Computed values

When a Hf-on-Li antisite defect in monoclinic lithium hafnate (Li$_{2}$HfO$_{3}$) (C2/c) (Wyck. 4e, frac. coords [0, 0.24, 0.25]) is calculated with HSE, the transition level ε(+1/+3) measured from the VBM is 4.97 eV and the transition level ε(+1/+3) measured down from the CBM is 1.05 eV.
We ran r2SCAN with HSE06 band edges on Li on Cd's site in Cd2(SO4)(OH)2 (C2/c) (remark: further charges may be stable) and found that its transition level ε(−1/0) measured from the VBM is 1.61 eV and its transition level ε(−1/0) measured down from the CBM is 2.96 eV.
We ran HSE on Cr on Ca's site in Ba3Ca2Si2N6 (C2/c) and found that its transition level ε(+1/+2) measured from the VBM is 0.81 eV, its transition level ε(+1/+2) measured down from the CBM is 1.82 eV, its transition level ε(0/+1) measured from the VBM is 1.25 eV, its transition level ε(0/+1) measured down from the CBM is 1.39 eV, its transition level ε(−1/0) measured from the VBM is 2.46 eV and its transition level ε(−1/0) measured down from the CBM is 0.17 eV.
When the (100) facet of tetragonal indium gallium arsenide (In$_{2}$GaAs$_{3}$) (I-4m2) (In$_{2}$GaAs$_{3}$-terminated, with In$_{2}$GaAs$_{3}$ beneath, from the bulk band edges) is calculated with r2SCAN+rVV10, the ionisation energy is 5.0 eV.
When a H interstitial in rhombohedral ordered Mg$_{0.2}$Cd$_{0.8}$Te (R3m) (defect formation energy minimized over growth conditions) is calculated with r2SCAN+rVV10 with HSE06 band edges, the E$_{form}$ at the VBM (q = +1) is 1.03 eV and the E$_{form}$ at the VBM (q = -1) is 2.90 eV.
When the (101) facet of orthorhombic barium strontium arsenide (Ba$_{2}$SrAs$_{4}$) (Fdd2) (As-terminated, with As and 2 Ba beneath, from the bulk band edges) is calculated with r2SCAN+rVV10, the ionisation energy is 3.5 eV.
We ran r2SCAN+rVV10 on orthorhombic UO$_{2}$Cl (Cmcm) and found that its shortest U–O bond length is 2.06 Å and its shortest U–Cl bond length is 2.80 Å.
We ran r2SCAN+U on double perovskite bismuth nickel manganese oxide(001) surface (P2$_{1}$/c) (BiO-terminated, with O beneath) and found that its sphere-integrated magnetisation of the outermost nickel atoms is 1.63 μB and its sphere-integrated magnetisation of the outermost manganese atoms is 2.64 μB.